Simulation summary

According to PET-OMat-S (machine-learned potential), TiCo3Zn2 [P4/mmm] has a volume of 12.2 Å³/atom. According to HSE, ferroelectric LiTaO₃ [R3c] has a calculated band gap of 5.33 eV. Experimentally, it has a band gap of 4.7 eV. At the GGA-PBEsol level, AgAlCl3Br [P1] shows an energy of formation of -1.16 eV/atom. At the PET-OMAD-S (machine-learned potential) level, RbAlSe2 [I4/mcm] shows an elastic constant C44 of 12.78 GPa, a Poisson's ratio (Hill average) of 0.238, a longitudinal speed of sound in a polycrystal of 3.331 km/s, a transverse speed of sound in a polycrystal of 1.952 km/s and an elastic Debye temperature of 214.3 K.